First-principles data

Within HSE06, the RuK2Br6(1 1 0) surface in C2/m, No. 12 (thickness t = 11.7 Å) is found to have a calculated band gap of 1.6 eV. The (0001) surface of Rh3In4 in R-3m (7.2 Å film) was studied in r2SCAN, where its mean NN distance equals 2.731 angstrom, its film thickness (nucleus to nucleus) equals 5.550 angstrom and its minimum interatomic distance equals 2.697 angstrom. Within r2SCAN, a thin (110)-oriented layer of CuRu2NbTa2 (about 8 Å thick, with nickel in place of the outermost ruthenium) is found to have a calculated band gap of 0.0 eV. Within r2SCAN, MnCrVGe in F-43m, No. 216 (remark: doubtful) is found to have an a-axis lattice constant of 5.826 angstrom. Within vdW-DF2, Cu2BaP2 in Cmme, No. 67 is found to have an average DOS within approximately ±0.4 eV of the Fermi level of 0.370 states/eV per atom. Within r2SCAN, the SnV2(1 0 0) surface in I4/mmm, No. 139 (thickness t = 6.5 Å) is found to have a surface formation energy of 2.0 J/m². the YSeF(11-20) surface in P63/mmc, No. 194 (thickness t = 7.9 Å) was studied in PBEsol, where its ionization potential equals 5.5 eV. Within HSE06, Mg4CaBa3P4H4 in I4mm, No. 107 is found to have a calculated band gap of 2.2 eV.